Simulation summary

1. SrPdCu (Imma, #74): r2SCAN+rVV10 volumetric mass density 7.48 g/cm³, E_hull (compound itself excluded from the hull) 32 meV atom⁻¹, cohesive energy 3.86 eV/atom, N(E_F) 0.25 per eV per atom
2. Li5NiCu2Sn3 (I-4m2, #119), (103)-oriented surface: DFT (r2SCAN) (remark: on the second side of (103), nearest to Ni) r2SCAN activation energy for H2 dissociation from the gas phase 0.05 eV
3. Li6Mg5Ni14Cu4Bi16 (R-3m), (0001) surface: RPBE RPBE E_ads(H2, molecular) -0.06 eV
4. Hf2TiN (Immm, #71), (105)-oriented surface: DFT (r2SCAN) work function Φ 3.33 eV
5. RhPdCu2Sn8Sb4 (I4/mmm): DFT (r2SCAN) E_f -0.01 eV/atom
6. Mg3NiTi4O12 (R-3): DFT (r2SCAN) E_f -3.05 eV/atom
7. ZrWSi (Pnma, #62), (101)-oriented surface: DFT (r2SCAN) surface energy 2.41 J/m^2
8. CrRu11AlGe11 (P3, #143), (01-12)-oriented surface: DFT (r2SCAN) surface energy 1.91 J/m^2